First-principles data

Crystal	Space group	System	Theory	r2SCAN-BTE phonon thermal conductivity at 300 K, maximised over all directions [W/m-K]	Direction-averaged phonon thermal conductivity of the isotopically pure crystal at 300 K from the Boltzmann transport equation with r2SCAN [W/m-K]	Proportion of heat-carrying phonon scattering due to four-phonon interactions in an r2SCAN BTE calculation at 300 K [%]	Phonon mean free path at which the normalized cumulative κL reaches 0.5 (BTE with r2SCAN, T = 300 K) [nm]	aa component of the lattice thermal conductivity tensor at 300 K (BTE with r2SCAN force constants) [W/m-K]	BTE-calculated b-direction phonon thermal conductivity κph at 300 K in r2SCAN [W/m-K]
WO2	P63/mmc	temperature: 300	r2SCAN+rVV10	266.52	191.43	1.9	233.4	266.52	266.52